Calculations on a regular Ge-Ge bond with added 2 F near the interface of GeO2 on Ge(001) (1.1 Å into the Ge from interface 1) with DFT-r2SCAN (remark: one site in one model; not checked against measurements) yield a binding energy (positive if bound) relative to 2 separate atoms of interstitial F 7.5 Å into the Ge (Fermi level at the VBM of Ge) of 2.68 eV, a binding energy (positive if bound) relative to 2 separate atoms of interstitial F 7.5 Å into the Ge (Fermi level at mid-gap of Ge) of 2.42 eV and a binding energy (positive if bound) relative to 2 separate atoms of interstitial F 7.5 Å into the Ge (Fermi level at the CBM of Ge) of 2.16 eV.